formula  case  functional  remark  result
bare (100) surface of MgO  ordered monolayer of the alcohol C10H5F17O (R-OH → RO* + H*, R = 1H,1H,2H,2H-perfluorodecyl, H* on a surface anion)  optB88-vdW on rev-vdW-DF2 geometries  not checked against measurements; a small difference, which magnifies errors; at one density or more, protons moved, so the layer isn't quite the equation's product  reaction energy per added molecule (on going from 2.84 to 3.25 per nm², negative if favourable) -3.4 eV; reaction energy per added molecule (on going from 3.25 to 3.79 per nm², negative if favourable) -1.6 eV
bare (110) surface of RuAl  ordered monolayer of the thiol C18H38S (R-SH → RS* + ½ H2, R = octadecyl)  BEEF-vdW on rev-vdW-DF2 geometries  not checked against measurements; r2SCAN+rVV10's magnetism here may be an artefact; a small difference, which magnifies errors  reaction energy per added molecule (on going from 3.19 to 3.99 per nm², negative if favourable) -3.0 eV; reaction energy per added molecule (on going from 3.99 to 5.32 per nm², negative if favourable) -1.3 eV
bare (101̄0) surface of AlN  ordered monolayer of the phosphonic acid C6H2F5O3P (R-PO(OH)2 → RPO3H* + H*, R = pentafluorophenyl, H* on a surface anion)  optB88-vdW on rev-vdW-DF2 geometries  not checked against measurements; a small difference, which magnifies errors; at one density or more, protons moved, so the layer isn't quite the equation's product  reaction energy per added molecule (on going from 2.59 to 3.24 per nm², negative if favourable) -8.4 eV
(110) face of bare tantalum  ordered monolayer of the alcohol C18H38O (R-OH → RO* + ½ H2, R = octadecyl)  BEEF-vdW on rev-vdW-DF2 geometries  not checked against measurements; a small difference, which magnifies errors  reaction energy per added molecule (on going from 3.72 to 4.35 per nm², negative if favourable) -3.5 eV; reaction energy per added molecule (on going from 4.35 to 5.21 per nm², negative if favourable) -1.9 eV
bare Cu(111)  ordered monolayer of the alcohol C10H5F17O (R-OH → RO* + ½ H2, R = 1H,1H,2H,2H-perfluorodecyl)  r²SCAN+rVV10 on rev-vdW-DF2 geometries  not checked against measurements; a small difference, which magnifies errors  reaction energy per added molecule (on going from 2.60 to 3.04 per nm², negative if favourable) -2.4 eV; reaction energy per added molecule (on going from 3.04 to 3.64 per nm², negative if favourable) -1.1 eV
pristine (110) surface of rutile TiO₂  ordered monolayer of the amine C18H39N (R-NH2 → RNH2*, R = octadecyl)  r²SCAN+rVV10 on rev-vdW-DF2 geometries  not checked against measurements; sensitive to the slab's thickness; a small difference, which magnifies errors; at one density or more, not every molecule is bonded to the surface  reaction energy per added molecule (on going from 3.49 to 5.23 per nm², negative if favourable) -1.9 eV
bare (100) surface of TiN  ordered monolayer of the phosphonic acid C11H26NO3P (R-PO(OH)2 → RPO3H* + ½ H2, R = 11-aminoundecyl)  r²SCAN+rVV10 on rev-vdW-DF2 geometries  not checked against measurements; a small difference, which magnifies errors  reaction energy per added molecule (on going from 3.20 to 3.74 per nm², negative if favourable) -5.0 eV; reaction energy per added molecule (on going from 3.74 to 4.48 per nm², negative if favourable) -4.7 eV
bare W(110)  ordered monolayer of the thiol C11H25NS (R-SH → RS* + ½ H2, R = 11-aminoundecyl)  rev-vdW-DF2  not checked against measurements; a small difference, which magnifies errors  reaction energy per added molecule (on going from 3.54 to 4.04 per nm², negative if favourable) -3.2 eV; reaction energy per added molecule (on going from 4.04 to 4.72 per nm², negative if favourable) -2.9 eV
(111) face of bare platinum  ordered monolayer of the amine C18H39N (R-NH2 → RNH2*, R = octadecyl)  optB88-vdW on rev-vdW-DF2 geometries  not checked against measurements; a small difference, which magnifies errors  reaction energy per added molecule (on going from 3.75 to 4.28 per nm², negative if favourable) -2.3 eV; reaction energy per added molecule (on going from 4.28 to 5.00 per nm², negative if favourable) -2.0 eV